Calculated properties

Compound  System  Functional  Remark  Hf 4f XPS binding energy difference (solid vs. Fermi level minus gas-phase HfF4 vs. vacuum level) [eV]
monoclinic HfO2(010) between W(110) electrodes  Hf atom (bonded to 5 O at 2.08 to 2.18 Å and 1 W at 3.15 Å; 4.3 Å from the defect's centre; 3.0 Å into the monoclinic HfO2(010) from the electrode's outer plane) at N on O's site (1.5 Å outside the electrode's outer plane) in a stack  r2SCAN ΔSCF  atoms' shifts narrowly missed their lab check; one small model of the interface; atoms move off their sites; a final state screened by an electron from the metal, up to 1 eV under the poorly screened one; the oxide's binding energies are probably too high  -8.91
TaC(001)/monoclinic HfO2(001)/TaC(001)  Hf atom (bonded to 4 O at 2.02 to 2.18 Å and 1 C at 2.34 Å; 1.8 Å from the defect's centre; 2.4 Å into the monoclinic HfO2(001) from the electrode's outer plane) at an O vacancy (2.1 Å into the monoclinic HfO2(001) from the electrode's outer plane) in a stack  LAK ΔSCF on r2SCAN geometries  atoms' shifts narrowly missed their lab check; one small model of the interface; the stack has a lower, rebuilt form; atoms move off their sites; the oxide's binding energies are probably too high  -8.95
TiN(111)/Hf0.5Zr0.5O2/TiN(111) heterostructure with an orthorhombic Hf0.5Zr0.5O2 layer  Hf atom (bonded to 4 O at 2.00 to 2.17 Å, 1 H at 2.24 Å and 1 Ti at 2.96 Å; bonded to the added H; 2.8 Å into the orthorhombic Hf0.5Zr0.5O2 from the electrode's outer plane that the polarization points away from) at interstitial H (1.8 Å into the orthorhombic Hf0.5Zr0.5O2 from the electrode's outer plane that the polarization points away from) in a stack  r2SCAN ΔSCF  atoms' shifts narrowly missed their lab check; one small model of the interface; the stack's own moments are left out; a final state screened by an electron from the metal, up to 1 eV under the poorly screened one; the oxide's binding energies are probably too high  -8.95
amorphous HfO2 sandwiched between Ti3AlC(001) electrodes  Hf atom (bonded to 6 O at 2.00 to 2.30 Å; bonded to the added O; 2.7 Å into the amorphous HfO2 from the electrode's outer plane) at interstitial O (1.8 Å into the amorphous HfO2 from the electrode's outer plane) in a stack  LAK ΔSCF on r2SCAN geometries  atoms' shifts narrowly missed their lab check; one small model of the interface; the stack's own moments are left out; a final state screened by an electron from the metal, up to 1 eV under the poorly screened one; the oxide's binding energies are probably too high  -8.28